Calculations on RuAl(110)/SiO₂(0001) coincidence interface (α-quartz, O-terminated), Ta on Al site (one solute atom per 1.26 nm², with SiO₂ strained 1.1% and -1% to fit a 10:6 surface-cell match at 0° rotation) with r2SCAN (remark: not checked against measurements; an idealized interface, with no sites tried inside the SiO2; the partner has distorted; may not be fully relaxed; the host has moments that may be an artifact; the interface was relaxed in a higher electronic state) yield a min E_seg vs. substitutional solute in bulk RuAl (E_seg < 0: segregation favored) of 0.49 eV.

With r2SCAN, we obtain for RuAl (CsCl prototype), Σ5 (210)[001] symmetric tilt GB, Si on Ru site (solute on the Ru site 2.8 Å away from the interface plane, boundary area of 1.19 nm² per solute atom) (remark: not checked against measurements) a segregation energy relative to a substitutional site in bulk RuAl (negative = favorable segregation) of -0.47 eV.

With r2SCAN, we obtain for Co substituting for Al at the coincidence interface of RuAl(110) with Ta-terminated WC-type TaN(0001) (substituting for Al 1.2 Å from the interface plane, one solute atom per 1.51 nm², matched at 6:10 surface cells, rotated by 24.7°, TaN strained by 1.6% and -0.5%) (remark: not checked against measurements; an idealized interface, with no sites tried inside the TaN) a segregation energy relative to a substitutional site in bulk RuAl (negative = favorable segregation) of -0.14 eV.

With PBEsol, we obtain for Cu in place of Al at the RuAl(110) / TiN(111) (N-terminated) coincidence interface (one solute atom per 1.64 nm², with TiN strained 1.7% and -1.2% to fit a 13:21 surface-cell match at 11.3° rotation) (remark: not checked against measurements; an idealized interface, with no sites tried inside the TiN) a min E_seg vs. substitutional solute in bulk RuAl (E_seg < 0: segregation favored) of -0.18 eV.

Calculations on the Cu-for-Al substitution at the coincidence-type interphase boundary between (110)-oriented RuAl and (0001)-oriented Ti (most strongly compressed Al site, area per solute 1.26 nm², surface cells matched 10:18, θ = 5.3°, ε(Ti) = -2.2% and -4.2%) with r2SCAN (remark: not checked against measurements; an idealized interface, with no sites tried inside the Ti; a lower structure may exist; a lower, rearranged form isn't counted) yield a segregation energy relative to a substitutional site in bulk RuAl (negative = favorable segregation) of -0.09 eV.